Calculated properties

a-Si3N4 with 4.3 NH2/nm² and 4.3 NH/nm², MoO2Cl2 adsorbed on a full inhibitor layer of dichlorodimethylsilane (bound by SiMe2Cl2 + H* → SiC2H6Cl* + HCl; 2.6 per nm²), 1.16 nm² supercell / transition-state theory on r²SCAN+rVV10 (remark: not checked against measurements; one patch of a glass that a learned potential made; the slab has a lower form; with estimated vibrations) / activation energy of non-dissociative desorption at 400 °C (Arrhenius): 0.80 eV / log10(A_des / s⁻¹) for molecular desorption at 400 °C: 18.8 / log10 of the rate constant for non-dissociative desorption in s⁻¹ at 250 °C: 11.1 / log10 of the rate constant for non-dissociative desorption in s⁻¹ at 400 °C: 12.8
amorphous SiO2 with 4.1 OH per nm², butanal adsorbed, 1.45 nm² cell / transition-state theory on rev-vdW-DF2//r²SCAN+rVV10 (remark: not checked against measurements; one patch of a glass that a learned potential made; the slab has a lower form) / activation energy of non-dissociative desorption at 250 °C (Arrhenius): 1.03 eV / log10 of the rate constant for non-dissociative desorption in s⁻¹ at 150 °C: 5.7 / log10 of the rate constant for non-dissociative desorption in s⁻¹ at 250 °C: 8.1 / log10 of the rate constant for non-dissociative desorption in s⁻¹ at 350 °C: 9.6 / log10 of the rate constant for non-dissociative desorption in s⁻¹ at 450 °C: 10.8